Computed values

Compound & System & Theory & Remark & Result \\
\hline
an isolated pair of neutral Mg and Tc atoms & lowest electronic state found, head-on collision, by centre-of-mass energy & scalar-relativistic ωB97M-V & not checked against measurements & minimum approach distance at an energy of 1 eV 2.086 Å; minimum approach distance at an energy of 3 eV 1.831 Å; minimum approach distance at an energy of 10 eV 1.542 Å; minimum approach distance at an energy of 30 eV 1.270 Å; minimum approach distance at an energy of 100 eV 0.987 Å; minimum approach distance at an energy of 300 eV 0.728 Å \\
the reaction CH3C(CH2)C(C)CH2* → CH2C(C)C(CH2)CH2* + H* on Ru(10-15) & - & rev-vdW-DF2 & this method missed its lab check & forward activation barrier from the adsorbed reactant 0.74 eV \\